DFT results

Within r²SCAN, the recoil ejection of Cl from the surface of initially bare cubic TaN(100), then modified (N replaced by 3 Cl: 1.3 per nm²) (kick along the outward normal to the Cl atom, which has 1 Cl-Ta bond to the surface and is outermost, 0.77 nm² cell at 0 K) is found to have a pre-kick Cl-Ta surface-attachment bond length of 2.37 Å, a Bader charge on the kicked Cl atom before the kick of -0.62 e and a mean Bader charge on the bonded Ta neighbors before the kick of 2.17 e.